Calculated properties

| Crystal | Case | Functional | Remark | n<sub>s</sub>(defect) − n<sub>s</sub>(no defect) within the same atom's sphere |
|---|---|---|---|---|
| InGaZnO<sub>4</sub> quenched into the amorphous state at 3 K ps⁻¹ | In atom (with a share of the trapped electrons; neighbours O at 2.11, 2.21 and 2.39 Å; nearest metal Ga at 2.97 Å; 1.5 Å from the defect) at an O vacancy (charge 0; the missing O was bonded to 1 In, 1 Ga and 2 Zn; nearest metals In at 1.5 Å, Ga at 1.8 Å, Zn at 2.2 Å, Zn at 2.7 Å and Ga at 3.5 Å) | DFT (r2SCAN) | a learned potential made the glass; includes a lasting rearrangement of the glass | 0.23 |